Calculations on the Ca3Sn (0001) surface [P63/m] (11.0 Å thick layer) with r2SCAN+D3(BJ) yield a near-Fermi-level density of states (DOS, window half-width ≈ 0.2 eV) of 0.635 states/eV per atom.
With HSE, we obtain for the beta-WB (100) surface [Cmcm] (6.3 Å thick layer) a near-Fermi-level density of states (DOS, window half-width ≈ 0.2 eV) of 0.308 states/eV per atom.
With HSE, we obtain for the RaMnSbF (100) surface [P4/nmm] (4.5 Å thick layer) (remark: not the ground state) a near-Fermi-level density of states (DOS, window half-width ≈ 0.2 eV) of 0.199 states/eV per atom, a spin polarisation near the Fermi level of 13.30 % and a largest atomic spin magnetic moment of 4.064 μB.
With GGA-PBEsol, we obtain for the Mg2YIn3 (100) surface [Cmmm] (9.0 Å thick layer) a near-Fermi-level density of states (DOS, window half-width ≈ 0.2 eV) of 0.610 states/eV per atom.
Calculations on Au2Zn2In [P4/mbm] with SG4 yield a near-Fermi-level density of states (DOS, window half-width ≈ 0.2 eV) of 0.286 states/eV per atom.
With HSE, we obtain for the La3ScZn4 (110) surface [P4/mmm] (12.3 Å thick layer) a near-Fermi-level density of states (DOS, window half-width ≈ 0.2 eV) of 0.727 states/eV per atom.
With r²SCAN, we obtain for the (10-10) surface of CrPdP [P-62m] (10.9 Å film) a near-Fermi-level density of states (DOS, window half-width ≈ 0.2 eV) of 0.400 states/eV per atom, a spin polarisation near the Fermi level of 20.75 % and a largest atomic spin magnetic moment of 3.505 μB.
Calculations on a (10-10) film of TiV2 (about 13 Å thick, with Ta for the outermost V) with SOGGA yield a near-Fermi-level density of states (DOS, window half-width ≈ 0.2 eV) of 1.674 states/eV per atom.
With MGGAC, we obtain for the Zr3Ti3GeSi2 (10-10) surface [P-62m] (12.2 Å thick layer) a near-Fermi-level density of states (DOS, window half-width ≈ 0.2 eV) of 0.838 states/eV per atom.
Calculations on the Sc2NiIn (110) surface [P4/mmm] (4.5 Å thick layer) with r²SCAN yield a near-Fermi-level density of states (DOS, window half-width ≈ 0.2 eV) of 0.688 states/eV per atom.
Calculations on the (010) surface of Co4Ni [Immm] (7.0 Å film) with r²SCAN yield a near-Fermi-level density of states (DOS, window half-width ≈ 0.2 eV) of 0.894 states/eV per atom, a spin polarisation near the Fermi level of -66.58 % and a largest atomic spin magnetic moment of 2.001 μB.
With GGA-PBEsol, we obtain for the Ca2AgGaN (010) surface [P21/m] (7.2 Å thick layer) a near-Fermi-level density of states (DOS, window half-width ≈ 0.2 eV) of 0.330 states/eV per atom.